YRu2GeSi (space group I4mm), +2% biaxial strain in the (001) plane; rMS-RPBEl (remark: doubtful: the average over energy may be far from the value at the Fermi level itself, and can even change the other way); electronic density of states near the Fermi level (within about 0.2 eV): 0.465 states/eV per atom
VMoSi<sub>2</sub>C<sub>4</sub> (space group P3m1, No. 156), on the lattice of WMoSi2C4; r²SCAN-L; electronic density of states near the Fermi level (within about 0.2 eV): 0.398 states/eV per atom
Li<sub>5</sub>Cu<sub>3</sub> (space group P4/mmm, No. 123), on the lattice of Au5Cu3; r²SCAN+D3(BJ); electronic density of states near the Fermi level (within about 0.2 eV): 0.317 states/eV per atom
L10 ZnPt (space group P4/mmm, No. 123); DFT (PBEsol); electronic density of states near the Fermi level (within about 0.2 eV): 0.222 states/eV per atom; avg. Fermi velocity v<sub>F</sub>: 10.98 10⁵ m/s
Ta2ZrMoC4 (space group Pmmm); hybrid DFT (HSE06); electronic density of states near the Fermi level (within about 0.2 eV): 0.269 states/eV per atom
LaAu<sub>2</sub>Cd<sub>2</sub> (space group I4/mmm, No. 139); SOGGA; electronic density of states near the Fermi level (within about 0.2 eV): 0.501 states/eV per atom
VW<sub>3</sub> (space group Immm, No. 71), on the lattice of TaW3; DFT (PBEsol); electronic density of states near the Fermi level (within about 0.2 eV): 0.427 states/eV per atom; avg. Fermi velocity v<sub>F</sub>: 6.598 10⁵ m/s; orientationally averaged unscreened plasma frequency: 6.159 eV; ⟨ρλ⟩ (orientational average): 10.46 10⁻¹⁶ Ω m²
Hf<sub>2</sub>AlC MAX phase (space group P6<sub>3</sub>/mmc, No. 194); DFT (PBEsol); electronic density of states near the Fermi level (within about 0.2 eV): 0.292 states/eV per atom; G<sub>Hill</sub>: 111.3 GPa; Young's modulus (Voigt–Reuss–Hill average): 265.4 GPa; elastic constant C<sub>11</sub>: 304.5 GPa; elastic constant C<sub>12</sub>: 68.12 GPa; elastic constant C<sub>13</sub>: 70.84 GPa
MnFe<sub>2</sub>In (space group Fm-3m, No. 225); WC (remark: doubtful); electronic density of states near the Fermi level (within about 0.2 eV): 1.674 states/eV per atom; avg. Fermi velocity v<sub>F</sub>: 1.372 10⁵ m/s; electron spin polarization in an energy window around E<sub>F</sub>: 21.41 %; maximum local spin moment: 2.131 μ_B
Sr3Zn4 (space group Immm); optB88-vdW; electronic density of states near the Fermi level (within about 0.2 eV): 0.863 states/eV per atom
CuSnBi (space group P6<sub>3</sub>mc, No. 186), at 1 GPa; r²SCAN-L; electronic density of states near the Fermi level (within about 0.2 eV): 0.417 states/eV per atom
MoTi (space group Pm-3m); DFT-LDA; electronic density of states near the Fermi level (within about 0.2 eV): 1.608 states/eV per atom; avg. Fermi velocity v<sub>F</sub>: 4.380 10⁵ m/s
Ti3Zn2Cd (space group Cmmm), on the lattice of Ti3Zn2Ga; DFT (r2SCAN); electronic density of states near the Fermi level (within about 0.2 eV): 0.520 states/eV per atom; electron spin polarization in an energy window around E<sub>F</sub>: 7.77 %; maximum local spin moment: 0.767 μ_B
Ni<sub>2</sub>Cu<sub>2</sub>Ge (space group P-3m1, No. 164), on the lattice of Ni2Zn2Ge; DFT (PBEsol); electronic density of states near the Fermi level (within about 0.2 eV): 0.581 states/eV per atom; orientationally averaged unscreened plasma frequency: 5.816 eV; Drude plasma frequency for light polarized in the basal plane: 6.014 eV; c-axis unscreened plasma energy: 5.397 eV; ⟨ρλ⟩ (orientational average): 8.219 10⁻¹⁶ Ω m²; in-plane ρ<sub>0</sub> × λ (⊥ c): 7.844 10⁻¹⁶ Ω m²
ZnCdSe<sub>2</sub> (space group P4/mmm, No. 123); BEEF-vdW; electronic density of states near the Fermi level (within about 0.2 eV): 0.370 states/eV per atom; avg. Fermi velocity v<sub>F</sub>: 3.469 10⁵ m/s
TaO (tantalum monoxide) (space group R-3m, No. 166), on the lattice of VO; r²SCAN+SOC; electronic density of states near the Fermi level (within about 0.2 eV): 0.330 states/eV per atom; avg. Fermi velocity v<sub>F</sub>: 9.745 10⁵ m/s
Nb<sub>5</sub>VMo<sub>2</sub> (space group C2, No. 5), -3% uniaxial strain along [100]; rVV10; electronic density of states near the Fermi level (within about 0.2 eV): 0.978 states/eV per atom
Hf<sub>3</sub>Zn<sub>2</sub>In (space group P4/mmm, No. 123), +1% uniaxial strain along [001], other dimensions held; WC; electronic density of states near the Fermi level (within about 0.2 eV): 0.758 states/eV per atom
Co<sub>4</sub>HfNbSi<sub>4</sub> (space group Cmmm, No. 65); DFT (PBEsol); electronic density of states near the Fermi level (within about 0.2 eV): 0.473 states/eV per atom; G<sub>Hill</sub>: 117.6 GPa; Young's modulus (Voigt–Reuss–Hill average): 298.2 GPa; ν<sub>H</sub>: 0.268; speed of sound (longitudinal, polycrystalline): 6.773 km/s; transverse wave speed c<sub>T</sub> in a polycrystalline solid: 3.814 km/s
Sn<sub>2</sub>S<sub>2</sub>SeTe (space group P3m1, No. 156), +1% uniaxial strain along [1-100]; r²SCAN+D3(BJ); electronic density of states near the Fermi level (within about 0.2 eV): 0.177 states/eV per atom; total energy per atom referenced to zero strain: 0.641 meV atom⁻¹; uniaxial stress (tension positive): 0.745 GPa
TiZr (space group I4/mmm, No. 139); r²SCAN+SOC; electronic density of states near the Fermi level (within about 0.2 eV): 1.444 states/eV per atom
YPt<sub>6</sub>B<sub>2</sub> (space group P6/mmm, No. 191); DFT-LDA; electronic density of states near the Fermi level (within about 0.2 eV): 0.292 states/eV per atom
TaAl<sub>3</sub> (tantalum trialuminide) (space group P4/mmm, No. 123); hybrid DFT (HSE06) (remark: doubtful); electronic density of states near the Fermi level (within about 0.2 eV): 0.304 states/eV per atom
AlB2-type VB2 (space group P6/mmm), -1.5% uniaxial strain along [0001]; DFT-LDA; electronic density of states near the Fermi level (within about 0.2 eV): 0.374 states/eV per atom; avg. Fermi velocity v<sub>F</sub>: 5.231 10⁵ m/s; total energy per atom referenced to zero strain: 2.578 meV atom⁻¹; uniaxial stress (tension positive): -7.453 GPa